Simulation summary

r2SCAN+rVV10 run on initially bare Ru(10-10), after adsorbing 6.5 Cl per nm², 0.92 nm² cell (remark: from a provisional projection; r2SCAN+rVV10's magnetism here may be an artefact) finished: average Cl–Ru ICOHP of added Cl bonded to 3 Ru = -1.85 eV, avg. Cl-Ru bond order from ICOBI, added Cl on 3 Ru = 0.26